When the exit-channel complex of the gas-phase PtF6 + BCl3 → PtClF5 + BCl2F ligand exchange (triplet) is calculated with r2SCAN-D4//ωB97X-D3(BJ) (remark: not checked against measurements; strong spin-orbit coupling is left out), the ΔH(298 K) relative to separated reactants is -193.0 kJ/mol.

We ran r²SCAN on an In atom (bonded to 6 O; 2.95 Å from the defect) at interstitial H (charge -1; as a hydroxyl; nearest metals Zn at 2.4 Å, Zn at 2.5 Å, Zn at 2.5 Å, Zn at 2.6 Å and In at 3.0 Å) in amorphous InZnO_x (In/Zn = 2/1) (remark: not checked against measurements; a learned potential made the glass; it may ionize in a larger cell; metals trap two of the electrons, and in HSE06 such forms are almost never as stable as charge +1; without the cell's charged background, about 0.2 eV higher per unit of positive charge; with the core hole its sign may differ) and found that its initial-state In 1s core-level shift (CLS) from the mean In binding energy in the defect-free film is -0.19 eV and its change in the atom's initial-state In 1s binding energy on introducing the defect is -0.03 eV.

When an O interstitial defect near the Al2SiO5–GaN(0001) interface (1.3 Å into the GaN from interface 2, the N face, (000-1), of GaN against Al2SiO5, bonded to 4 Ga at charge +2, bonded to 3 Ga at charge -2) is calculated with TASK (remark: one site in one model; a metastable level in HSE06; includes a wider rearrangement of the stack; the defect moves or rebonds away from this site; its depth differs with its charge; the same calculation in HSE06 missed its lab check), the defect transition level (+2/+1) above EV of GaN is 1.34 eV.

We ran harmonic transition-state theory on optB88-vdW//rev-vdW-DF2 on the reaction HF* → F* + H* on Si-terminated Mo3Si(110) precovered with 17.7 F per nm² (1.35 nm² cell) (remark: the same calculation in rev-vdW-DF2 missed its lab check on clean surfaces' barriers; the surface itself rearranges; the layer rearranges into a higher form than its reference, and a lower one may exist; the barrier may be too high, as the path starts above the reactants' lowest state) and found that its log10 of the reverse rate coefficient in s⁻¹ per surface site at 300 °C, for unit coverages of the reacting species is -2.1.

When a C atom (in C8H23N2Si; bonded to 3 H and C; 4.0 Å above the adsorbate-free surface's top heavy atom; one of 2 alike) of reacted SiH2(NEt2)2 (turned into C8H23N2Si (with H from the slab, on Ru)) on Ru(0001) with 1 ML of H in fcc sites (coverage 0.63 per nm²) is calculated with r2SCAN ΔSCF on r2SCAN+rVV10 geometries (remark: not checked against measurements; other products may be lower; the hole is probably overscreened in this small cell), the core-level C 1s binding-energy shift (relative to C bonded to 3 H and C in gaseous SiH2(NEt2)2, after adding the adsorbate-free surface's work function) is 0.59 eV and the final-state (screening) part of the C 1s shift (relative to C bonded to 3 H and C in gaseous SiH2(NEt2)2, after adding the adsorbate-free surface's work function) is -1.42 eV.

We ran LC-ωPBE-D3(BJ)/SMD//B3LYP-D4 on the aqueous cleavage of the Mo-O bond of MoO2(OH)-OMoO2OH (a cluster model of MoO3) by OH⁻ (1 further explicit water, etchant at 1 mol/L, hydrolysis) (remark: this method missed its lab check; the change with temperature is unreliable; the metal has fewer neighbors than in many solids, so may react far more easily than its film; the metal may hold too few waters; with so few waters the barrier may be far off; ωB97M-V's barriers on metals are below measured ones; forms with a further bridge, which can be much lower, were left out) and found that its base-10 logarithm of the per-bond Eyring rate in s⁻¹ at 80 °C and an etchant concentration of 1 mol L⁻¹ is 10.8.

We ran PBEsol on rescaled r2SCAN geometries on a freestanding 0.86-nm-thick (010)-oriented thin film of palladium monosilicide (PdSi) (Pnma, no. 62) (5 atomic layers) (remark: not checked against measurements) and found that its E − E_bulk per atom at 0 K is 0.340 eV atom⁻¹ and its (E − E_bulk)/A at 0 K (A the nominal surface area) is 1.61 J m-2.

When V_O near the a-La2O3/a-SiO2 interface (6.1 Å into the amorphous La2O3 from interface 1, at a site bonded to 4 La) is calculated with r²SCAN (remark: one site in one model; a metastable level in HSE06; the glass itself may hold the carrier; includes a wider rearrangement of the stack; not converged with the cell's size; the same calculation in HSE06 missed its lab check), the +1/-1 CTL referenced to the VBM of amorphous La2O3 is 3.20 eV.

When the reaction Rh(acac)(CO)2* + O* → Rh(CH3C(O)CHC(CH2)O)(CO)2* + OH* on Rh(100) (acac: acetylacetonate) is calculated with r2SCAN+rVV10//rev-vdW-DF2 (remark: this method puts whole depositions too far uphill), the ΔE_rxn (species adsorbed separately) is -0.23 eV.

We ran r2SCAN+rVV10 on rev-vdW-DF2 geometries on an ordered monolayer of the phosphonic acid C11H26NO3P (R-PO(OH)2 → RPO3H* + ½ H2, R = 11-aminoundecyl) on bare Co(0001) surface (3.17 molecules per nm², 1 per cell) (remark: not checked against measurements; uncertain by about 0.2 μB) and found that its adsorbate-induced shift in the spin moment of the FM slab is 0.4 μB per molecule.

We ran LAK on r2SCAN geometries on an O atom (bonded to 1 In and 2 Zn; 3.09 Å from the defect) at an O vacancy (charge +2; the missing O was bonded to 2 In and 2 Ga; nearest metals Ga at 2.4 Å, In at 2.5 Å, Ga at 2.6 Å, In at 2.9 Å and In at 3.6 Å) in a-In–Ga–Zn–O with cation ratio In:Ga:Zn = 2:3:1 (remark: such values missed their lab check; a learned potential made the glass) and found that its ¹⁷O QCC (C_Q) is -4.71 MHz.

When an O atom (bonded to 1 In and 3 Zn; 2.91 Å from the defect) at two interstitial H from a split H2 (charge 0; as one H on metal and a hydroxyl; the metals nearest to either H are In at 1.8 Å, Zn at 2.3 Å, In at 2.6 Å, In at 2.8 Å and In at 3.2 Å) in amorphous InZnO_x (In/Zn = 5/1) is calculated with LAK on r2SCAN geometries (remark: such values missed their lab check; a learned potential made the glass; the sign means little, as η is near 1), the ¹⁷O QCC (C_Q) is 1.46 MHz.

We ran LAK on r2SCAN geometries on an O atom (bonded to 1 In and 2 Zn; 3.03 Å from the defect) at interstitial H (charge -1; as a hydroxyl; nearest metals In at 2.4 Å, In at 2.6 Å, Zn at 2.6 Å, Zn at 2.8 Å and Ga at 2.9 Å) in amorphous InGaZnO4 (cooled at 270 K/ps) (remark: such values missed their lab check; a learned potential made the glass; it may ionize in a larger cell; metals trap two of the electrons, and in HSE06 such forms are almost never as stable as charge +1; includes a lasting rearrangement of the glass) and found that its ¹⁷O QCC (C_Q) is 4.49 MHz.

We ran PBE0-D3(BJ)//ωB97X-D3(BJ) on the gas-phase oxidative addition Rh(C2H4)2(acac) + H2S → RhH(C2H4)2(acac)(SH) (acac: acetylacetonate) (remark: the same calculation in ωB97M-V missed its lab check on transition metals' reaction enthalpies) and found that its enthalpy of reaction at 298 K is 15.3 kJ/mol.

We ran rev-vdW-DF2 on the reaction SiN(C(CH3)(NCH3))(CH3)* → Me-amd* + Si* on Ni/Si-terminated NiSi(010) (axes b < a < c) (Me-amd: N,N'-dimethylacetamidinate) (remark: this method missed its lab check) and found that its activation energy (Ea) relative to the adsorbed reactant state is 0.43 eV.

We ran DD-r2SCAN on hafnium-site germanium in hafnon (hafnium(IV) silicate) (net spin 1 μB at charge -1 and 0 μB at charge -2) (remark: one charge is never the lowest (negative U); such values missed their lab check) and found that its relaxation energy in charge state -1, from the equilibrium geometry of charge state -2 is 1.47 eV, its SHR in charge state -1, from the geometry of charge state -2 is 37, its effective vibrational energy ħΩ of the charge -1 state along the -1/-2 configuration coordinate is 34 meV, its relaxation energy in charge state -2, from the equilibrium geometry of charge state -1 is 1.70 eV, its SHR in charge state -2, from the geometry of charge state -1 is 58 and its effective vibrational energy ħΩ of the charge -2 state along the -1/-2 configuration coordinate is 25 meV.